[r2SCAN meta-GGA] strontium scandate (Fd-3m, cubic), Sn incorporated on the Sc sublattice, substituted fraction x = 1/8: substitution energy E_sub = 6.7 eV
[HSE06 hybrid DFT] AgTeO3 (P21/m, monoclinic), Cd incorporated on the Ag sublattice (6-fold site), substituted fraction x = 1/8 (remark: doubtful: it includes the strain energy of another functional's geometry): substitution energy E_sub = -0.2 eV
[HSE06 hybrid DFT] ScFe2Al4 (I4/mmm), Tl substituting for Al, 1 in 16: substitution energy E_sub = 1.4 eV
[DFT (PBEsol)] Nb2In (I4/mmm), V substituting for Nb, 1 in 18: substitution energy E_sub = 0.2 eV
[PET-OMat-S (machine-learned potential)] Pb5S3Se2 (C2/m), Br substituting for S (site 1 of 2), 1 in 9: substitution energy E_sub = -0.4 eV
[OFR2] 1T-ZrTe2 (P-3m1), Hf substituting for Zr, 1 in 9 (remark: doubtful: it includes the strain energy of another functional's geometry): substitution energy E_sub = 0.2 eV
[DFT (PBEsol)] Pb6Sn2S7Se (Pmmm, orthorhombic), Cu incorporated on the Sn sublattice, substituted fraction x = 1/4 (remark: doubtful: it includes the strain energy of another functional's geometry): substitution energy E_sub = 1.9 eV
[MACE-MPA-0 (machine-learned potential)] intermetallic Mg2NiCu (Fm-3m, cubic), Au incorporated on the Cu sublattice, substituted fraction x = 1/8: substitution energy E_sub = -0.9 eV